Simulation summary

Within B2GP-PLYP-D3(BJ)//ωB97X-D3(BJ), the gas-phase dissociative electron attachment e⁻ + AlMe(SH) → AlMe + SH⁻ (remark: not checked against measurements) is found to have an Eth (thermochemical, 0 K) of 0.40 eV.
dissociative electron attachment to gas-phase TeO(OH) forming OH⁻ and TeO was studied in PBE0-D3(BJ)//ωB97X-D3(BJ) (remark: not checked against measurements), where its Eth (thermochemical, 0 K) equals 1.10 eV.
the gas-phase electron-impact dissociative ionization NiH + e⁻ → H⁺ + Ni + 2e⁻ was studied in CCSD(T)//ωB97X-D3(BJ) (remark: not checked against measurements), where its Eth (thermochemical, 0 K) equals 16.48 eV.
the gas-phase ion-pair formation e⁻ + Al(iPr)3 → Al(iPr)2⁺ + iPr⁻ + e⁻ was studied in PBE0-D3(BJ)//ωB97X-D3(BJ) (remark: not checked against measurements), where its Eth (thermochemical, 0 K) equals 9.20 eV.
the gas-phase ion-pair formation e⁻ + AsMe2(NHMe) → AsMe2⁻ + NHMe⁺ (rearranged) + e⁻ was studied in PBE0-D3(BJ)//ωB97X-D3(BJ) (remark: not checked against measurements), where its Eth (thermochemical, 0 K) equals 8.08 eV.
the gas-phase dissociative ionization e⁻ + 4-CF3C6H4NH2 → C6H6N⁺ (SMILES Nc1cc[c]cc1) + CF3 + 2 e⁻ (parent molecule: 4-(trifluoromethyl)aniline) was studied in ωB97M-V//ωB97X-D3(BJ), where its Eth (thermochemical, 0 K) equals 12.49 eV.
ion-pair production in the gas phase (e + SnCl(NH₂)₂ → SnCl(NH₂)⁺ + NH₂⁻ + e) was studied in PBE0-D3(BJ)//ωB97X-D3(BJ) (remark: not checked against measurements), where its Eth (thermochemical, 0 K) equals 9.62 eV.
Within B2GP-PLYP-D3(BJ)//ωB97X-D3(BJ), the gas-phase ion-pair formation e⁻ + SiCl3(NHtBu) → SiCl2(NHtBu)⁺ + Cl⁻ + e⁻ (remark: not checked against measurements) is found to have an Eth (thermochemical, 0 K) of 7.76 eV.
the gas-phase dissociative ionization e⁻ + C5Me5H → C10H15 (SMILES [CH2]C1=C(C)C(C)C(C)=C1C) + H⁺ + 2 e⁻ (parent molecule: pentamethylcyclopentadiene) was studied in r2SCAN-D4//ωB97X-D3(BJ), where its Eth (thermochemical, 0 K) equals 16.95 eV.
non-resonant production of the fragment ion pair Ni⁻ + PH₃⁺ by electron impact on gaseous Ni(PH₃) was studied in B2GP-PLYP-D3(BJ)//ωB97X-D3(BJ) (remark: not checked against measurements; the double hybrid and the other functionals disagree), where its Eth (thermochemical, 0 K) equals 10.72 eV.
the gas-phase DEA pathway of BCl(PH₃) with BCl⁻ as the ionic fragment and PH₃ as the neutral fragment was studied in ωB97M-V//ωB97X-D3(BJ) (remark: not checked against measurements; a ground state's spin is unsure; the neutral has a lower form), where its Eth (thermochemical, 0 K) equals 0.14 eV.
Within r2SCAN-D4//ωB97X-D3(BJ), the gas-phase dissociative electron attachment e⁻ + HfCpMe → HfMe + Cp⁻ (remark: not checked against measurements) is found to have an Eth (thermochemical, 0 K) of 2.67 eV.
the gas-phase dissociative electron attachment e⁻ + BH2(SiMe3) → BH(SiMe3) + H⁻ was studied in CCSD(T)//ωB97X-D3(BJ) (remark: not checked against measurements), where its Eth (thermochemical, 0 K) equals 3.54 eV.
Within CCSD(T)//ωB97X-D3(BJ), F⁻ formation from gas-phase OF by electron attachment with loss of atomic O (remark: not checked against measurements) is found to have an Eth (thermochemical, 0 K) of -1.22 eV.
the gas-phase dissociative ionization e⁻ + EtCpH → C5H5 (SMILES [C]1=CC=CC1) + C2H5⁺ + 2 e⁻ (parent molecule: 1-ethylcyclopentadiene) was studied in PBE0-D3(BJ)//ωB97X-D3(BJ), where its Eth (thermochemical, 0 K) equals 12.59 eV.
the electron-induced loss of a singly charged chlorine cation from gas-phase WCl₅(NH₂) leaving neutral WCl₄(NH₂) and 2 free electrons was studied in r2SCAN-D4//ωB97X-D3(BJ) (remark: not checked against measurements), where its Eth (thermochemical, 0 K) equals 15.23 eV.
the gas-phase dissociative ionization e⁻ + Pd(allyl)(OH) → Pd(allyl) + OH⁺ + 2 e⁻ was studied in B2GP-PLYP-D3(BJ)//ωB97X-D3(BJ) (remark: not checked against measurements), where its Eth (thermochemical, 0 K) equals 16.44 eV.
the gas-phase dissociative electron attachment e⁻ + MgEt(NH2) → MgEt + NH2⁻ was studied in ωB97M-V//ωB97X-D3(BJ) (remark: not checked against measurements), where its Eth (thermochemical, 0 K) equals 2.95 eV.
the gas-phase dissociative ionization e⁻ + YH(vinyl)2 → YH(vinyl)⁺ + C2H3 + 2 e⁻ was studied in PBE0-D3(BJ)//ωB97X-D3(BJ) (remark: not checked against measurements), where its Eth (thermochemical, 0 K) equals 9.09 eV.
Within CCSD(T)//ωB97X-D3(BJ), the dissociative attachment of a free electron to SeO₂Cl (gas phase, products SeO₂⁻ and Cl) (remark: not checked against measurements) is found to have an Eth (thermochemical, 0 K) of -1.34 eV.
Within B2GP-PLYP-D3(BJ)//ωB97X-D3(BJ), the gas-phase ion-pair formation e⁻ + Rh(C5Me5)(cod) → Rh(cod)⁺ + C5Me5⁻ + e⁻ (cod: 1,5-cyclooctadiene) (remark: not checked against measurements) is found to have an Eth (thermochemical, 0 K) of 9.09 eV.
the gas-phase dissociative ionization e⁻ + FeCpEt(CO) → FeCp(CO)⁺ + C2H5 + 2 e⁻ was studied in ωB97M-V//ωB97X-D3(BJ) (remark: not checked against measurements; a ground state's spin is unsure), where its Eth (thermochemical, 0 K) equals 8.63 eV.
the gas-phase dissociative electron attachment e⁻ + Mg(thd) → Mg + thd⁻ (thd: 2,2,6,6-tetramethyl-3,5-heptanedionato) was studied in B2GP-PLYP-D3(BJ)//ωB97X-D3(BJ) (remark: not checked against measurements), where its Eth (thermochemical, 0 K) equals 0.67 eV.
the gas-phase dissociative ionization e⁻ + WF3(NH2) → WF2(NH2)⁺ + F + 2 e⁻ was studied in CCSD(T)//ωB97X-D3(BJ) (remark: not checked against measurements; a ground state's spin is unsure), where its Eth (thermochemical, 0 K) equals 13.06 eV.
the gas-phase dissociative ionization e⁻ + CoI3 → CoI2 + I⁺ + 2 e⁻ was studied in B2GP-PLYP-D3(BJ)//ωB97X-D3(BJ) (remark: not checked against measurements; includes a large, rough spin-orbit shift), where its Eth (thermochemical, 0 K) equals 11.31 eV.
Within r2SCAN-D4//ωB97X-D3(BJ), the OH⁺ + Lu(OH) + 2e⁻ fragmentation channel of gas-phase Lu(OH)₂ under electron impact (remark: not checked against measurements) is found to have an Eth (thermochemical, 0 K) of 17.79 eV.
Within ωB97M-V//ωB97X-D3(BJ), the gas-phase ion-pair formation e⁻ + AsH2(OSiMe3) → AsH2⁻ + OSiMe3⁺ (rearranged) + e⁻ (remark: not checked against measurements) is found to have an Eth (thermochemical, 0 K) of 8.16 eV.
the gas-phase ion-pair formation e⁻ + WF5(OSiMe3) → WF5⁻ + OSiMe3⁺ (rearranged) + e⁻ was studied in PBE0-D3(BJ)//ωB97X-D3(BJ) (remark: not checked against measurements), where its Eth (thermochemical, 0 K) equals 8.43 eV.
Within r2SCAN-D4//ωB97X-D3(BJ), the gas-phase dissociative ionization e⁻ + GaMe(NHMe) → GaMe⁺ + NHMe + 2 e⁻ (remark: not checked against measurements) is found to have an Eth (thermochemical, 0 K) of 9.57 eV.
Within ωB97M-V//ωB97X-D3(BJ), the gas-phase dissociative electron attachment e⁻ + PHMe → PH⁻ + CH3 (remark: not checked against measurements) is found to have an Eth (thermochemical, 0 K) of 1.90 eV.
Within r2SCAN-D4//ωB97X-D3(BJ), dissociative electron attachment to gas-phase In(OH)₂ forming OH⁻ and In(OH) (remark: not checked against measurements) is found to have an Eth (thermochemical, 0 K) of 0.26 eV.
the gas-phase dissociative ionization e⁻ + MoCl3(PMe3) → MoCl3 + PMe3⁺ + 2 e⁻ was studied in r2SCAN-D4//ωB97X-D3(BJ) (remark: not checked against measurements; a ground state's spin is unsure), where its Eth (thermochemical, 0 K) equals 9.03 eV.